Simulation summary

When TaCo3 [I4/mmm] is calculated with PBEsol, the density of states within about 0.2 eV of the Fermi level is 1.093 states/eV per atom, the mean Fermi velocity is 2.400 10⁵ m/s, the spin polarisation near the Fermi level is -31.54 % and the largest spin moment on one atom is 0.895 μB.
When LuNi4Ga [F-43m] is calculated with LDA (VWN), the density of states within about 0.2 eV of the Fermi level is 0.735 states/eV per atom.
When V5Ag [Cmmm] is calculated with MS-PBEl, the density of states within about 0.2 eV of the Fermi level is 0.966 states/eV per atom.
When Hf2Mn3Ir [R-3m] (under biaxial strain of -3% in the (11-20) plane) is calculated with PBEsol (remark: not the ground state; doubtful), the density of states within about 0.2 eV of the Fermi level is 1.033 states/eV per atom, the spin polarisation near the Fermi level is -9.11 %, the largest spin moment on one atom is 1.397 μB, the energy relative to the unstrained cell is 15.17 meV/atom and the mean in-plane stress, positive in tension is -11.83 GPa.
When BaGeN [R-3m] is calculated with HSE06, the density of states within about 0.2 eV of the Fermi level is 0.854 states/eV per atom.
We ran WC on Ta2WMoN4 [P3m1] and found that its density of states within about 0.2 eV of the Fermi level is 0.318 states/eV per atom.
We ran SCAN on ZnPtAs [F-43m] (in the MgPtAs lattice) and found that its density of states within about 0.2 eV of the Fermi level is 0.379 states/eV per atom and its mean Fermi velocity is 7.818 10⁵ m/s.
We ran r2SCAN on Zr2MgAl [Cmmm] and found that its density of states within about 0.2 eV of the Fermi level is 0.744 states/eV per atom, its Drude plasma energy (mean over directions) is 3.781 eV and its resistivity times mean free path, ρλ (mean over directions) is 15.18 10⁻¹⁶ Ω m².